DFT results

TlFe3S3 (P6_3/m) by PET-OMat-S (machine-learned potential) → lowest optical phonon at the zone centre (negative if imaginary) 22.45 cm⁻¹
In4S5Se (C2), +0.5% [100] uniaxial strain by LDA → energy relative to the unstrained cell 0.124 meV/atom, uniaxial stress, positive in tension 0.365 GPa
NbTaLi2O6 (C2), +1% [001] uniaxial strain by PW91 → hole mass (harmonic mean over directions) 1.484 m_e
NiGdSi3 (P2/m) by PBE+U → volume 16.7 Å³ per atom